Calculated properties

| Compound | Symmetry | Functional | r²SCAN energy gap without spin-orbit interaction [eV] |
|---|---|---|---|
| Cs₃PbCd₂F₉ | P-3m1 | r²SCAN | 3.92 |
| Na2BeH4 | Pnma | r²SCAN | 5.03 |
| Rb₂YInCl₆ | P2₁/c | r²SCAN | 3.73 |
| NaIF₄ | I4/mcm | r²SCAN | 3.25 |
| La₄Bi₂O₉ | P1 | r²SCAN | 2.89 |
| C6H8N2O2 | P21/c | r²SCAN | 2.36 |
| sodium tetrathiotantalate | Fdd2 | r²SCAN | 3.00 |
| K₄BiF | Cmcm | r²SCAN | 0.64 |
| Li₄PN₃ | Cc | r²SCAN | 2.62 |
| Ca2HgPb | Fm-3m | r²SCAN | 0.13 |
| barium orthotellurate | R-3 | r²SCAN | 3.31 |
| Ga₂Se₂S | I4₁md | r²SCAN | 2.39 |
| Al₅P₃S₃ | Pmm2 | r²SCAN | 1.99 |
| Tl₂Pt₅S₆ | P2₁/c | r²SCAN | 1.17 |
| potassium calcium chloride | Cmcm | r²SCAN | 5.90 |
| CaAgScSe₃ | P2₁/m | r²SCAN | 0.80 |